First-principles data

With r2SCAN meta-GGA, we obtain for intermetallic Mg₂ZrRh₃ (P4/mmm, #123) an imaginary part of the interband dielectric function at 0.5 eV of 60, an imaginary part of the interband dielectric function at 0.75 eV of 51, an imaginary part of the interband dielectric function at 1 eV of 37, an imaginary part of the interband dielectric function at 1.25 eV of 27, an imaginary part of the interband dielectric function at 1.5 eV of 22 and an imaginary part of the interband dielectric function at 2 eV of 16.